Computed values

| Formula | Symmetry | Method | HSE06 electronic dielectric constant |
|---|---|---|---|
| Ca(SCN)2 | Pm | HSE06, on the structure from r²SCAN | 3.19 |
| gamma-Na2BeF4 | Pnma | HSE06, on the structure from r²SCAN+rVV10 | 1.72 |
| Cs2LiVO4 | Cmc21 | HSE06, on the structure from r²SCAN+rVV10 | 2.92 |
| MgCd(SCN)4 | P2_1, monoclinic | HSE06, on the structure from r²SCAN | 2.25 |
| Rb2Zn2TeS4 | C2/m, monoclinic | HSE06, on the structure from r²SCAN+rVV10 | 5.10 |
| K2NaAlF6 (potassium sodium aluminum fluoride) | Fm-3m, cubic | HSE06, on the structure from r²SCAN+rVV10 | 1.92 |
| Cs3Cd2I2Br5 | I4/mmm, tetragonal | HSE06, on the structure from r²SCAN+rVV10 | 3.48 |
| Cs6W2MoO12 | Fddd | HSE06, on the structure from r²SCAN | 2.48 |
| LuBeF5 | P4/n | HSE06, on the structure from r²SCAN | 1.98 |
| TaB2PO8 | R3, rhombohedral | HSE06, on the structure from r²SCAN+rVV10 | 2.31 |
| BiGaO3 (bismuth gallium oxide) | R3c, rhombohedral | HSE06, on the structure from r²SCAN | 5.25 |
| Na4CaP6O18 | C2/c, monoclinic | HSE06, on the structure from r²SCAN | 2.31 |